Simulation summary

wolframite-type MgMoO4, Pd dopant on a Mo site (PdMo), 1 of 4 replaced; SCAN+rVV10 (remark: doubtful: it includes the strain energy of another functional's geometry); energy of substitution 9.01 eV
ordered Mg0.2Cd0.8S0.4Se0.6 [Cm], Cl dopant on a S site (ClS) (next to 4 Cd), 1 of 6 replaced; PET-OMAD-S+D3(BJ) (machine-learned potential); energy of substitution 0.31 eV
Co3Al [Fm-3m], Fe dopant on a Co site (FeCo) (next to 4 Al and 4 Co), 1 of 24 replaced; DFT-HSE06 (remark: doubtful: it includes the strain energy of another functional's geometry); energy of substitution 0.13 eV
Ag3PSe4 [Pmn21], Ti dopant on a P site (TiP), 1 of 4 replaced; DFT-HSE06 (remark: doubtful: it includes the strain energy of another functional's geometry); energy of substitution -1.99 eV
α′-Ag3In [Pm-3m], Cr dopant on an Ag site (CrAg), 1 of 24 replaced; DFT-HSE06; energy of substitution 0.24 eV
Cu2HfS2Se [P-1], Br dopant on a Se site (BrSe), 1 of 4 replaced; r²SCAN+SOC (remark: doubtful: it includes the strain energy of another functional's geometry); energy of substitution 1.16 eV
triclinic CaSi2O5, Sb dopant on a Si site (SbSi) (site 5 of 5), 1 of 8 replaced; DFT (LDA) (remark: doubtful: it includes the strain energy of another functional's geometry); energy of substitution 7.14 eV
YScTa2O8 [C2], N dopant on an O site (NO) (site 4 of 4), 1 of 16 replaced; MACE-MPA-0+D3(BJ) (machine-learned potential); energy of substitution 4.83 eV
cubic Sc2O3, Lu dopant on a Sc site (LuSc) (site 1 of 2), 1 of 16 replaced; DFT (LDA) (remark: doubtful: it includes the strain energy of another functional's geometry); energy of substitution 0.25 eV
NbMo7 [P4/mmm], vanadium dopant on a Mo site (site 1 of 4), 1 of 28 replaced; DFT-r2SCAN; energy of substitution -0.37 eV
TiSnSe4 [P-3m1], Ta substituting for Ti, 1 in 6; PET-OMat-S+D3(BJ) (machine-learned potential); energy of substitution 0.91 eV
Zr3GeO8 [I-42m], Li substituting for Zr (8-fold site), 1 in 6; MACE-MPA-0 (machine-learned potential); energy of substitution 10.75 eV
Sr2ScIr4Ge3 [P-4m2], Al dopant on a Ge site (AlGe) (4-fold site), 1 of 12 replaced; DFT-r2SCAN; energy of substitution -0.44 eV
Mg3Zn4Se7 [R3m], As dopant on a Se site (AsSe) (site 7 of 7), 1 of 21 replaced; r²SCAN+D4; energy of substitution 3.10 eV
Al6Ge5 [R-3c], Sn substituting for Al, 1 in 24; DFT-r2SCAN; energy of substitution 1.08 eV
CsCdInP2 [C2/m], Si substituting for P (3-fold site), 1 in 12; BEEF-vdW (remark: doubtful: it includes the strain energy of another functional's geometry); energy of substitution 1.80 eV